Calculated properties

Si(111), with one CH3 on each top Si atom, recoil ejection of CH3 from the surface, recoil group: whole CH₃, direction: outward normal, surface attachment: 1 C-Si bond, depth of group's C below highest atom: 0.40 Å, cell: 1.15 nm², temperature: 0 K | HSE06 on r2SCAN geometries (remark: the same calculation in r2SCAN missed its lab check on differences between elements' cohesive energies) | frozen-atom removal energy (to take neutral CH3 far away with every atom frozen) 3.53 eV
Si0.5Ge0.5(100)-(2×1), with one H on each dimer atom, then modified (H replaced by F: 1.6 per nm²), recoil ejection of F from the surface, topmost F, bonded to 1 surface Si atom, initial velocity along the outward normal, 1.22 nm² supercell, T = 0 K | PBEsol on r2SCAN geometries (remark: not checked against measurements) | frozen-atom removal energy (to take neutral F far away with every atom frozen) 6.21 eV
α-cristobalite SiO2(101) with 4.9 single silanols per nm², recoil ejection of OH from the surface, recoil group: whole OH, direction: outward normal, surface attachment: 1 O-Si bond, depth of group's O below highest atom: 0.18 Å, cell: 1.63 nm², temperature: 0 K | RPBE on r2SCAN geometries (remark: not checked against measurements) | frozen-atom removal energy (to take neutral OH far away with every atom frozen) 5.73 eV